DFT results

ordered GaTe<sub>0.5</sub>S<sub>0.5</sub>, 2D sheet
functional: WC
ionization energy: 5.50 eV

WSeS (space group P-3m1, trigonal), 2D sheet, 5 layers
functional: optB88-vdW
remark: doubtful
ionization energy: 4.71 eV

ordered Mg<sub>2</sub>Sn<sub>0.5</sub>Si<sub>0.5</sub>O<sub>4</sub> (space group F-43m, cubic)
functional: r²SCAN
remark: doubtful
hole mass (harmonic mean over directions): 2.027 m_e

VO<sub>2</sub>(R), (1 0 0) facet, 9.1 Å film
functional: GGA-PBEsol
density of states within about 0.2 eV of the Fermi level: 0.411 states/eV per atom
spin polarisation near the Fermi level: 90.19 %
largest spin moment on one atom: 1.313 μB